According to r2SCAN ΔSCF, a Ga atom (with a share of the trapped electrons; neighbours O at 1.87 and 1.91 Å; H at 1.66 Å; nearest metal Ga at 2.41 Å; 1.66 Å from the defect) at an O vacancy holding one H (charge -1; as H on metal; the missing O was bonded to 4 Ga; nearest metals Ga at 1.9 Å, Ga at 2.1 Å, Ga at 2.2 Å, Ga at 2.3 Å and Ga at 3.2 Å) in amorphous Ga2O3 (remark: not checked against measurements; a learned potential made the glass; metals trap two of the electrons, and in HSE06 such forms are almost never as stable as charge +1; without the cell's charged background, about 0.2 eV higher per unit of positive charge) has a core-level Ga 2p binding-energy shift (relative to its element's mean in the defect-free film) of -0.42 eV.
According to HSE06 ΔSCF on r2SCAN geometries, a Ga atom (neighbours O at 1.76, 1.77 and 1.80 Å; nearest metal Ga at 3.07 Å; 2.54 Å from the defect) at an O vacancy (charge +2; the missing O was bonded to 1 In, 1 Ga and 1 Zn; nearest metals Zn at 1.9 Å, In at 2.2 Å, Ga at 2.5 Å, Ga at 3.2 Å and Ga at 3.3 Å) in amorphous InGaZnO4 of low density (4.75 g/cm³) (remark: not checked against measurements; a learned potential made the glass; without the cell's charged background, about 0.2 eV higher per unit of positive charge) has a core-level Ga 2p binding-energy shift (relative to its element's mean in the defect-free film) of 1.05 eV.
According to HSE06 ΔSCF, a Ga atom (bonded to 5 O at 1.85 to 2.01 Å; 1.9 Å from the defect's centre; 0.8 Å into the amorphous In3GaZn2O8 from the interface) at an O vacancy (charge +2; 0.1 Å into the amorphous In3GaZn2O8 from the interface) in a stack of a-Al2O3 on a-In3GaZn2O8 (remark: atoms' shifts narrowly missed their lab check; one small model of the interface; includes a wider rearrangement of the stack; atoms move off their sites) has a core-level Ga 2p binding-energy shift (relative to the mean line inside the amorphous In3GaZn2O8 without the defect) of -0.01 eV.
At the LAK ΔSCF on r2SCAN geometries level, a Ga atom (with a share of the trapped electrons; neighbours O at 1.84, 1.90 and 1.99 Å; nearest metal In at 2.82 Å; 1.6 Å from the defect) at an O vacancy holding one H (charge -1; as H on metal; the missing O was bonded to 4 In; nearest metals Ga at 1.6 Å, In at 2.2 Å, In at 2.3 Å, In at 2.6 Å and In at 3.7 Å) in amorphous oxide of In and Ga in the atomic ratio 3:1 (remark: not checked against measurements; a learned potential made the glass; it may ionize in a larger cell; metals trap two of the electrons, and in HSE06 such forms are almost never as stable as charge +1; without the cell's charged background, about 0.2 eV higher per unit of positive charge) shows a core-level Ga 2p binding-energy shift (relative to its element's mean in the defect-free film) of -0.55 eV.
According to LAK ΔSCF on r2SCAN geometries, a Ga atom (with a share of the trapped electrons; neighbours O at 1.90, 1.92 and 1.95 Å; nearest metal Ga at 2.40 Å; 1.79 Å from the defect) at an O vacancy holding one H (charge -1; as H on metal; the missing O was bonded to 3 Ga; nearest metals Ga at 1.6 Å, Ga at 1.8 Å, Ga at 2.1 Å, Ga at 3.4 Å and Ga at 3.6 Å) in amorphous In-Ga-Zn oxide (In:Ga:Zn = 1:3:2) (remark: not checked against measurements; a learned potential made the glass; metals trap two of the electrons, and in HSE06 such forms are almost never as stable as charge +1; without the cell's charged background, about 0.2 eV higher per unit of positive charge) has a core-level Ga 2p binding-energy shift (relative to its element's mean in the defect-free film) of -0.60 eV.
According to LAK ΔSCF on r2SCAN geometries, a Ga atom (neighbours O at 1.85, 1.88 and 1.96 Å; H at 1.55 Å; nearest metal Zn at 2.75 Å; 1.55 Å from the defect) at an O vacancy holding two H (charge 0; as two H on metals; the missing O was bonded to 1 Ga and 3 Zn; nearest metals Zn at 2.0 Å, Zn at 2.1 Å, Ga at 2.6 Å, Zn at 2.8 Å and Zn at 3.3 Å) in amorphous 1:3:6 indium-gallium-zinc oxide (remark: not checked against measurements; a learned potential made the glass) has a core-level Ga 2p binding-energy shift (relative to its element's mean in the defect-free film) of 0.55 eV.
At the r2SCAN ΔSCF level, a Ga atom (neighbours O at 1.80, 1.83, 1.87 and 1.91 Å; nearest metal In at 2.93 Å) in amorphous 4:2:3 indium-gallium-zinc oxide (pristine structure from quench run 6) (remark: not checked against measurements; a learned potential made the glass) shows a core-level Ga 2p binding-energy shift (relative to its element's mean in the defect-free film) of 0.11 eV.
According to r2SCAN ΔSCF, F on O's site next to Ga on Hf's site in HfZrO4 (Pc) (polar orthorhombic phase, Hf and Zr in alternate (001) planes, charge 0, on the O site with 2 Hf at 2.04 to 2.13 Å and 1 Zr at 2.17 Å, atom: Ga with 6 O at 1.91 to 2.44 Å and 1 F at 2.42 Å, part of the defect) (remark: such values missed their lab check, which had only other elements) has a core-level Ga 2p binding-energy shift (relative to Ga on Hf's site at charge -1) of 0.31 eV, an initial-state part of the Ga 2p shift (relative to Ga on Hf's site at charge -1) of 0.29 eV and a final-state (screening) part of the Ga 2p shift (relative to Ga on Hf's site at charge -1) of 0.02 eV.
At the LAK ΔSCF on r2SCAN geometries level, a Ga atom (with a share of the trapped electrons; neighbours O at 1.88, 1.91 and 1.95 Å; nearest metal Ga at 2.56 Å; 1.7 Å from the defect) at an O vacancy (charge 0; the missing O was bonded to 1 In and 2 Ga; nearest metals Ga at 1.7 Å, Ga at 1.7 Å, In at 2.5 Å, In at 2.9 Å and Ga at 3.2 Å) in amorphous oxide of In and Ga in the atomic ratio 1:1 (remark: not checked against measurements; a learned potential made the glass) shows a core-level Ga 2p binding-energy shift (relative to its element's mean in the defect-free film) of -0.62 eV.
At the LAK ΔSCF on r2SCAN geometries level, the nearest metal to an H on metal at an O vacancy holding one H (charge +1) in amorphous 1:4:1 indium-gallium-zinc oxide (remark: not checked against measurements; a learned potential made the glass; without the cell's charged background, about 0.2 eV higher per unit of positive charge) shows a core-level Ga 2p binding-energy shift (relative to its element's mean in the defect-free film, mean over 5 sites where that is Ga) of 0.07 eV, a core-level Ga 2p binding-energy shift (relative to its element's mean in the defect-free film, lowest of 5 sites where that is Ga) of -0.34 eV and a core-level Ga 2p binding-energy shift (relative to its element's mean in the defect-free film, highest of 5 sites where that is Ga) of 0.67 eV.
At the r2SCAN ΔSCF on HSE06 geometries level, a Ga atom (bonded to 1 H at 1.88 Å and 4 N at 1.97 to 2.00 Å; bonded to the added H; 4.0 Å into the GaN from the interface at the N face (000-1) of GaN) at interstitial H (charge -1; 4.6 Å into the GaN from the interface at the N face (000-1) of GaN) in a stack of SiO2/GaN (polar faces) (remark: atoms' shifts narrowly missed their lab check; one small model of the interface) shows a core-level Ga 2p binding-energy shift (relative to the mean line inside the GaN without the defect) of -0.60 eV.